* orthorhombic Ta2CdO6 [Pbcn]: r²SCAN+rVV10 average volume per atom 12.3 Å³/atom
* Mg28Cd2ZnGeO32 [I4/mmm]: r²SCANh average volume per atom 9.7 Å³/atom
* rhombohedral CuCs3S2 [R-3c]: r²SCAN+rVV10 average volume per atom 37.9 Å³/atom
* triclinic Ge12Sb14OTe32 [P1], without spin polarization: r²SCAN+rVV10 average volume per atom 31.1 Å³/atom